Computed values

formula & symmetry & case & theory & remark & result \\
\hline
anatase TiO$_{2}$ co-doped with 2 La substituting for Ti and 2 interstitial H per 8 formula units & - & stress-free P$\bar{1}$ cell, most stable atomic arrangement found, axes from the ideal anatase unit cell (a ≤ b) & PBEsol on r2SCAN+rVV10 geometries & not checked against measurements; the anatase cell is partly reconstructed & mean Born dynamical charge of titanium in the a direction 5.76 e; average Born effective charge of Ti along the b axis 5.42 e; avg. Ti Born effective charge (BEC, cc component) 4.63 e; mean Born dynamical charge of lanthanum in the a direction 4.78 e; average Born effective charge of La along the b axis 4.28 e; avg. La Born effective charge (BEC, cc component) 4.81 e \\
single carbon atom on the (110) face of molybdenum & - & - & transition-state theory on RPBE with r2SCAN+rVV10's prefactor & the same calculation in r2SCAN+rVV10 missed its lab check on barriers & per-path rate constant for hopping in the lowest-barrier direction at 25 °C 8.7e-05 s⁻¹; per-path rate constant for hopping in the lowest-barrier direction at 100 °C 0.22 s⁻¹; per-path rate constant for hopping in the lowest-barrier direction at 250 °C 1700 s⁻¹; per-path rate constant for hopping in the lowest-barrier direction at 400 °C 250000 s⁻¹ \\
AlN:B (layered hexagonal, planarity enforced, 16.7% of cation sites, adjacent (0001) planes filled sequentially) & - & fully relaxed Al$_{40}$B$_{8}$N$_{48}$ supercell & r2SCAN+rVV10 & - & Bader charge of Al (average) 2.51 e; Bader charge of B (average) 2.23 e; Bader charge of N (average) -2.46 e \\
gas-phase reaction [RhCl(cod)]2 → 2 RhCl(cod) & - & cod: 1,5-cyclooctadiene & r2SCAN-D4//PBE0-D3(BJ) & not checked against measurements & enthalpy of dissociation at 298 K 229.1 kJ/mol \\
bare Ag(111) & - & ordered monolayer of the thiol C8H18S (R-SH → RS* + ½ H2, R = octyl) & optB88-vdW on rev-vdW-DF2 geometries & not checked against measurements; without the metal adatoms that real thiolates bind; a small difference, which magnifies errors & incremental reaction energy per added molecule (3.97 → 4.63 nm⁻², negative if exothermic) -1.8 eV; incremental reaction energy per added molecule (4.63 → 5.56 nm⁻², negative if exothermic) -1.3 eV \\
N adsorbed on clean Al(110), coverage 4.4 nm⁻² & - & 0.90 nm² surface cell & RPBE//r2SCAN+rVV10 & a rebuilt layer, which a real surface needn't reach; r2SCAN+rVV10 missed its lab check on level shifts & Φ 3.62 eV; ΔWF vs. unmodified surface -0.40 eV \\
AlH adsorbed on Al/Co-terminated CoAl(110) & - & - & rev-vdW-DF2 & - & shortest Al–Co bond length between adsorbate and surface 2.37 Å; d$_{min}$(Al_ads-Al_surf) 2.77 Å; adsorbate Al–H bond length 1.59 Å \\
Si$_{0.5}$Ge$_{0.5}$(100)-(2×1) with one Cl per dimer atom & - & etch step (*Ge)GeCl3 + Cl(g) → *Ge• + GeCl4(g) (Cl• breaking the last Ge-Ge back bond; once the site has reacted with 2 Cl2), initial bond lengths of one Ge at the site: Ge–Cl 2.17, 2.17 and 2.18 Å, Ge–Ge 2.57 Å, 1.22 nm² surface cell & HSE06-D3(BJ)//r2SCAN+rVV10 & this method missed its lab check on barriers; a lower path may exist; includes the strain of a crowded layer; one random arrangement of the alloy; semilocal DFT tends to lower or remove radicals' barriers; without the halogen atom's spin-orbit coupling & transition state energy with respect to the separated reactants 0.17 eV \\
H-capped Si(111) (every first-layer Si bearing a single H) & - & ordered monolayer of the alkene C8H8 (Si-H* + R-CH=CH2 → Si-CH2CH2R*, R = phenyl), packing density 3.91 molecules/nm², 2 per supercell & rev-vdW-DF2 & not checked against measurements & energy change per molecule on reaction of the gas with the uncoated surface (negative if energy is released) -1.68 eV; ΔE$_{rxn}$ per unit area (vs uncoated surface + gas, negative if exothermic) -6.6 eV/nm² \\
Al substituting for Sc at the asymmetric 35.4° grain boundary (1 -4 1)/(-11 -4 5) (Σ27) in L12 Al3Sc & - & 3.76 antisites per square nanometer, most stable of the structures examined & PBEsol & not checked against measurements & mean segregation energy per antisite atom (segregated state minus substitutional state in bulk Al$_{3}$Sc) -1.14 eV \\
bare β-Ga2O3(010) & - & reaction Ga* + 3 CF3COOH(g) → Ga vacancy holding 3 H + Ga(CF3COO)3(g) at a top Ga atom (originally bonded to 3 O), 1.37 nm² cell & ωB97M-V//r2SCAN+rVV10 & r2SCAN+rVV10 missed its lab check on which materials etch; the surface is metastable, as it has a lower form & energy of the overall reaction per atom removed -3.17 eV \\
one Zn atom on free-standing monolayer 1T-TiS2 with two S vacancies, one in each face and as close as they can be & - & at the transition state for passing through & r2SCAN+rVV10 & - & distortion energy of the sheet 0.31 eV \\
V_N near the interfaces of Si$_{3}$N$_{4}$ on polar-terminated Al$_{0.25}$Ga$_{0.75}$N & - & 1.4 Å into the Al0.25Ga0.75N from interface 1, the metal face, (0001), of Al0.25Ga0.75N against Si3N4, total charge +1, reaction: the N vacancy + H2 → 2 H on its cations & HISS & one path at one site in one model; the start is hardly a minimum; not checked against measurements & barrier for the forward reaction 0.00 eV; E$_{FS}$ − E$_{IS}$ -2.11 eV \\
Ge substituting for one Ru atom at a depth of 4.4 Å in Ru(10$\bar{1}$1) & - & - & r2SCAN+rVV10 on rescaled rev-vdW-DF2 geometries & the same calculation in rev-vdW-DF2 missed its lab check on pure metals & E$_{f}$(Ge_Ru) with respect to solid Ge and Ru 0.18 eV \\
reduced-density amorphous InGaZnO$_{4}$ (ρ = 5.24 g cm⁻³) & - & Zn atom (neighbours O at 1.90, 1.92 and 1.93 Å; H at 1.79 Å; nearest metal In at 2.94 Å; 1.79 Å from the defect) at interstitial H (charge -1; as H on metal; nearest metals Zn at 1.8 Å, In at 1.9 Å, In at 2.8 Å, Ga at 2.8 Å and In at 3.1 Å) & r2SCAN & such values missed their lab check; a learned potential made the glass; usually not the lowest form at this charge & ⁶⁷Zn quadrupolar coupling constant C_Q 29.5 MHz; η (EFG) 0.42 \\
pristine (0001) facet of α-phase Al$_{2}$O$_{3}$ & - & Si atom (bonded to 2 H and 2 I, and to O of the surface) of intact adsorbed SiH2I2, coverage 0.73 × 10¹⁴ cm⁻² & r2SCAN ΔSCF on r2SCAN+rVV10 geometries & not checked against measurements; at best metastable, as a reacted form is lower & ΔBE(Si 2p3/2) vs. Si bonded to 2 H and 2 I in SiH$_{2}$I$_{2}$(g) -0.19 eV; initial-state term of the Si 2p3/2 BE shift against Si with bonds to 2 H and 2 I in SiH$_{2}$I$_{2}$ vapour 1.00 eV; Si 2p3/2 binding energy shift due to final-state effects (reference: Si attached to 2 H and 2 I in an isolated SiH$_{2}$I$_{2}$ molecule) -1.19 eV \\
free pair of neutral xenon and tantalum atoms & - & energy: CM frame, scattering: classical, potential: repulsive part, state: lowest found & scalar-relativistic LDA & not checked against measurements & momentum-transfer cross section at 100 eV 5.92 Å²; momentum-transfer cross section at 300 eV 3.76 Å²; momentum-transfer cross section at 1000 eV 2.12 Å²; momentum-transfer cross section at 3000 eV 1.19 Å² \\
Al1 N1 & P6$_{3}$mc, #186 & periodically ordered alloy containing 1 C_N per 8 N lattice sites, wurtzite structure, neutral Al8N7C cell of symmetry Cm, in shear on (10-10) along [-12-10], other stresses relaxed & HSE06 on r2SCAN geometries & not checked against measurements; the cell distorts with no load, and only one orientation of that was followed; earlier instabilities weren't tested & theoretical strength in shear τ$_{th}$ (estimated at the strain of the r²SCAN stress peak) 17.0 GPa \\
the reaction CH2CNHCH* → CH2CNHC* + H* on Co/Si-terminated CoSi(100) & - & - & r2SCAN+rVV10//rev-vdW-DF2 & the same calculation in rev-vdW-DF2 missed its lab check; the slab's lower magnetic state isn't used & intrinsic activation energy of the surface step, from the adsorbed reactant 0.80 eV \\
β-Si3N4 & P63/m & interstitial Ti, charge +2, spin 1, about S6 symmetry, nucleus: Si with 4 N at 1.72 to 1.75 Å, 4.54 Å from the atom with the most spin, mean of 6 alike & r2SCAN on HSE06 geometries & the isotropic part lacks core polarization & isotropic hyperfine interaction with the ²⁹Si nucleus -0.46 MHz; axial component b of the ²⁹Si hyperfine tensor (A∥ = a + 2b) -0.13 MHz \\
gaseous WBr5⁻ & - & triplet, anion of: tungsten pentabromide & PBE0-D3(BJ)//ωB97X-D3(BJ) & the singlet is spin-contaminated, so the true gap is probably about twice this & electronic energy difference (singlet minus triplet) 0.34 eV \\
the aqueous cleavage of the Al-N bond of Al(OH)2(H2O)-NHAl(OH)2(H2O) (a cluster model of AlN) by H3PO4 & - & 3 further explicit waters, etchant at 1 mol/L, a path on which the metal first binds the new group & PBE0-D3(BJ)/SMD//B3LYP-D4 & this method missed its lab check; the metal has fewer neighbors than in many solids, so may react far more easily than its film; the metal may hold too few waters; ωB97M-V's barriers on metals are below measured ones; forms with a further bridge, which can be much lower, were left out & activation free energy at 25 °C (largest rise from the reactants or any earlier minimum) 52.2 kJ/mol; log₁₀(k$_{TST}$/s⁻¹) per bond (25 °C, [etchant] = 1 M) 3.6 \\
bare CoSi2(111), ending in a Si-Co-Si trilayer & - & C atom (bonded to 3 H and N; C-N 1.49 Å; one of 8 alike) of intact adsorbed Ta(NMe2)5, coverage 0.91 per nm² & r2SCAN on r2SCAN+rVV10 geometries & at best metastable, as a reacted form is lower & Bader charge on C in the ground state 0.31 e; final-state partial charge on C from Bader analysis, including the charge of the core hole -0.82 e; Bader electrons gained by the adsorbate upon core-hole creation (overestimates the charge transfer) 0.40; spread of initial-state C 1s binding-energy shifts over like sites (maximum minus minimum) 0.57 eV \\
amorphous phase of In-Ga-Zn-O with 3:2:1 cation stoichiometry & - & O atom (bonded to 2 In and 1 Ga; to 2 In, 1 Ga and 1 Zn without the defect; 2.67 Å from the defect) at an O vacancy (charge 0; the missing O was bonded to 2 In and 1 Zn; nearest metals In at 1.6 Å, In at 2.3 Å, Ga at 2.8 Å, Zn at 2.9 Å and Ga at 3.4 Å) & LAK on r2SCAN geometries & such values missed their lab check; a learned potential made the glass; the sign means little, as η is near 1 & ¹⁷O NMR quadrupolar coupling parameter C_Q 3.72 MHz \\